At the LDA level, the (112̄0) surface plane of α-elemental bismuth (4.6 Å thick film) shows a density of states within about 0.2 eV of the Fermi level of 0.349 states/eV per atom.
According to rSCAN, the (100) surface plane of Ru₂GeSi [P2₁] (9.5 Å thick film) (remark: doubtful: it includes the strain energy of another functional's geometry) has a surface energy of 1.92 J/m2.
According to vdW-DF-cx, the (111) surface plane of antifluorite dipotassium monosulfide (12.5 Å thick film) has an ionization potential of 2.85 eV.
At the optB88-vdW level, Sb substituting for Nb in NbVN2 [Pmm2] (25% Sb) (remark: doubtful: the average over energy may be far from the value at the Fermi level itself, and can even change the other way) shows a density of states within about 0.4 eV of the Fermi level of 0.230 states/eV per atom.
At the optB88-vdW level, a free-standing 2D crystal of SnSSe [P3m1] (3-layer slab) (remark: doubtful) shows an electron affinity of 5.83 eV.
At the PET-OMat-S (machine-learned potential) level, the (110) surface plane of fluorite-type Al₂Cu [Fm3̄m] (4.1 Å thick film) shows a surface energy of 1.22 J/m2.
At the PBEsol level, a neutral B interstitial (Bᵢ) in LiHg₃ [P6₃/mmc] (24-atom supercell at +1.2% equibiaxial strain parallel to (0001), Hg-rich growth conditions) (remark: doubtful) shows a formation energy of 2.64 eV.
According to PBE, SiGe₇ [Cm] has a density of states within about 0.4 eV of the Fermi level of 0.059 states/eV per atom.
At the r2SCAN+rVV10 level, a Be-on-Li substitution (Be(Li)) in LiCr₃O₈ [Pnnm] (1 out of 4) (remark: not the ground state; doubtful: it includes the strain energy of another functional's geometry) shows a substitution energy of 0.19 eV.
According to PBE, Cd substituting for Al in chalcopyrite AgAlS2 [I-42d] (1 in 8) has a net spin moment of the cell of 0.913 μB and a largest spin moment on one atom of 0.050 μB.
According to r²SCAN, O substituting for N (site 1 of 4) in Ge3Si3N8 [C2] (12.5% O) has a largest spin moment on one atom of 0.358 μB.
According to HSE06, the (010) surface plane of TaVO₅ [P2₁/m] (9.3 Å thick film) has an ionization potential of 7.39 eV.
According to LDA, the (112̄0) surface plane of yttrium monoaluminate (YAlO₃) [R3̄c] (7.9 Å thick film) has an electron affinity of 2.68 eV.
At the PBE level, a neutral O vacancy (site 3 of 3) in GeSi2O6 [C2] (36-atom cell, from the pure elements) (remark: doubtful: it includes the strain energy of another functional's geometry) shows a formation energy of 3.88 eV.
At the MACE-MPA-0 (machine-learned potential) level, a neutral Mg vacancy (6-fold site) in Mg2SiGeO6 [Cm] (30-atom cell, from the pure elements) shows a formation energy of 7.54 eV.
According to r²SCAN, Cr substituting for Ni in ilmenite NiTiO3 [R-3] (1 in 8) (remark: not the ground state) has a substitution energy of -1.55 eV.